First-principles data

SiO2 (space group Cc, no. 9), (010) facet, film thickness 4.4 Å by DFT-LDA (remark: doubtful: it includes the strain energy of another functional's geometry) → surface energy σ 0.75 J m⁻² [measured: SiO2 (amorphous): mean surface energy 0.259 J/m² (296 K, surface in air, HF solution calorimetry)]